Computed values

DFT (PBE) gives Bi_As in InAs (space group #44) (biaxial ε∥ = +3% on (110), doping level 1/16) a calculated gap between filled and empty levels of 0.000 eV.

DFT (PBEsol) gives neutral Ag_i in sylvanite (AuAgTe4) (24-atom host supercell) a calculated gap between filled and empty levels of 0.000 eV.

DFT (PBE) predicts that neutral Ge_i in ordered Sn0.8Ge0.2S0.6Te0.4 (space group #8) (30-atom host supercell) has a calculated gap between filled and empty levels of 0.000 eV.

HSE03 predicts that BiTe (space group P-3m1) has a calculated gap between filled and empty levels of 0.065 eV.

DFT (PBEsol) gives Nb substituting for Sn (next to 3 S and 3 Se) in Sn4S5Se3 (space group R3m) (1 in 8) (remark: doubtful: the moment doesn't fit the electron count, so bands are partly filled on this k-mesh) a calculated gap between filled and empty levels of 0.000 eV.

DFT (PBEsol) predicts that In2Ga3AlSb6 (space group #25) has a calculated gap between filled and empty levels of 0.000 eV.

revPBE predicts that neutral v_As (site 1 of 5) in ordered In0.4Al0.6As (space group #8) (30-atom host supercell) has a calculated gap between filled and empty levels of 0.000 eV.

HSE06 hybrid DFT gives neutral v_Mo in ordered W0.5Mo0.5SSe (space group #187) (-1.5% biaxial strain in the (0001) plane of the ordered structure, 24-atom supercell) a calculated gap between filled and empty levels of 0.173 eV.

DFT-LDA predicts that CdZn5S3Te3 (space group #156) has a calculated gap between filled and empty levels of 0.000 eV.

PBE+D3(BJ) predicts that Si_B (site 4 of 4) in ScB3N4 (space group #44) (dopant: Si, 16.7%) has a calculated gap between filled and empty levels of 0.000 eV.

PBEsol+D3(BJ) gives neutral Cu_i in wurtzite CdO (36-atom host supercell) a calculated gap between filled and empty levels of 0.000 eV.

PBE+D3(BJ) gives GeSSe (space group #156) a calculated gap between filled and empty levels of 0.000 eV.

HSE06 hybrid DFT predicts that a neutral Al vacancy (site 1 of 4) in InAl4Sb5 (space group Cm) (30-atom cell) has a calculated gap between filled and empty levels of 0.000 eV.

HSE06 hybrid DFT predicts that In4Al2As3Sb3 (space group P1) has a calculated gap between filled and empty levels of 0.081 eV.

rev-vdW-DF2 predicts that Sc_Hf (site 3 of 3) in Hf3S5Se (space group #156) (1/12 substitution) has a calculated gap between filled and empty levels of 0.000 eV.

DFT (PBE) predicts that Sb_Ge in ordered Sn0.5Ge0.5 (space group #186) (dopant: Sb, 12.5%) has a calculated gap between filled and empty levels of 0.000 eV.